DFT results

crystal & symmetry & case & functional & net spin magnetic moment per cell [μB] & largest local spin magnetic moment μ$_{spin}$ [μB] \\
\hline
Mg$_2$TiIn$_3$S$_8$ & No. 166 & neutral sulfur monovacancy (V$_{\mathrm{S}}$) (next to 3 In and 1 Mg), periodic cell with 28 atoms & r²SCAN+rVV10 & 2 & 0.828 \\